Simulation summary

Crystal & Space group & Method & ΔH_f [eV per atom] \\
\hline
Cs3Bi2Cl9 & P-3m1 & r²SCAN+rVV10 & -1.8 \\